Calculated properties

Crystal, Space group, Case, Theory, Sb isomer shift δ (vs. InSb) [mm/s], Quadrupole coupling eQV_zz at the Sb site [mm/s], Principal component of the electric field gradient at the antimony site [×10²¹ V/m²], (V_xx − V_yy)/V_zz at the Sb site
rhombohedral Hg1 I3 Sb1, R-3, antimony-121 Mössbauer spectra, r²SCAN+rVV10, -8.31, -0.47, 1.06, 0.00
MnSbTe, P3m1, 121Sb Mössbauer spectrum, r²SCAN+rVV10, -1.96, -5.41, 12.3, 0.00
tetragonal Bi2 Pt7 Rh1 Sb2, I4/mmm, antimony-121 Mössbauer spectra, DFT-r2SCAN, 0.32, 8.07, -18.4, 0.00
hexagonal As1 K4 Na2 Sb1, P-6m2, antimony-121 Mössbauer spectra, r²SCAN+rVV10, 1.25, -1.45, 3.30, 0.00
cubic Dy4 Sb3, I-43d, antimony-121 Mössbauer spectra, r²SCAN+rVV10, 1.71, -3.57, 8.15, 0.00
hexagonal Ag1 Ba1 Sb1, P63/mmc, antimony-121 Mössbauer spectra, r²SCAN+rVV10, 1.40, 6.47, -14.8, 0.00
orthorhombic Al1 Cl4 Hg2 Sb1, Pbcn, antimony-121 Mössbauer spectra, r²SCAN+rVV10, 0.47, -1.31, 2.99, 0.71
ZrTcSb, I4/mmm, 121Sb Mössbauer spectrum, DFT-r2SCAN, 2.34, 1.68, -3.83, 0.00
hexagonal As1 Hf4 P2 Sb1, P-6m2, antimony-121 Mössbauer spectra, DFT-r2SCAN, 1.57, 1.01, -2.31, 0.00
AuSnSbTe3, P21/m, 121Sb Mössbauer spectrum, r²SCAN+rVV10, -6.08, -0.64, 1.46, 0.90
Rb2SnSb2Se6, P-3, 121Sb Mössbauer spectrum, r²SCAN+rVV10, -3.75, 10.77, -24.6, 0.00
tetragonal Br3 Ca2 Sb1 Yb1, P4/mmm, antimony-121 Mössbauer spectra, r²SCAN+rVV10, 1.85, -0.05, 0.125, 0.00